Calculated properties

Task: estimate the r²SCAN+rVV10 result for ordered HfPtSn<sub>0.5</sub>Ge<sub>0.5</sub> in No. 31.
Answer: shear modulus 69 GPa and Young's modulus E 182 GPa

Task: estimate the r2SCAN result for Hf8Zr8C12F9 in P-3m1.
Answer: shear modulus 77 GPa and Young's modulus E 192 GPa

Task: estimate the r²SCAN+rVV10 result for Li<sub>3</sub>Al<sub>2</sub>SbTe<sub>2</sub>Br<sub>2</sub> in No. 119.
Answer: shear modulus 14 GPa and Young's modulus E 36 GPa

Task: estimate the r2SCAN result for BaHf<sub>15</sub>O<sub>31</sub> in No. 1.
Answer: shear modulus 84 GPa and Young's modulus E 220 GPa

Q: What does r²SCAN+rVV10 give for TaOI<sub>2</sub> in No. 12?
A: The shear modulus is 29 GPa and the Young's modulus E is 72 GPa.

Q: What does r2SCAN give for cubic Hf3N4 in I-43d?
A: The shear modulus is 117 GPa and the Young's modulus E is 298 GPa.

Q: What does r²SCAN+rVV10 give for GdAg<sub>7</sub>ZnSn<sub>3</sub>Te<sub>4</sub>Se<sub>8</sub> in No. 1?
A: The shear modulus is 11 GPa and the Young's modulus E is 30 GPa.

Task: estimate the r²SCAN+rVV10 result for ordered In<sub>2</sub>Se<sub>1.5</sub>S<sub>1.5</sub> in No. 109.
Answer: shear modulus 21 GPa and Young's modulus E 55 GPa